First-principles data

monoclinic HfO2 in P21/c, C on O's site next to Ti on Hf's site, charge +1, spin 1/2, on the O site with 3 Hf at a mean 2.08 Å, about C1 symmetry, nucleus: Hf with 6 O at 2.04 to 2.24 Å and 1 C at 2.36 Å, 2.36 Å from the atom with the most spin by r²SCAN on HSE06 geometries (remark: hardly checked against measurements for such a metal; this charge is never the stable one; the isotropic part lacks core polarization) -> A_iso(¹⁷⁷Hf) 7.15 MHz, ¹⁷⁷Hf dipolar HFC A_dip (A∥ = A_iso + 2A_dip) 1.78 MHz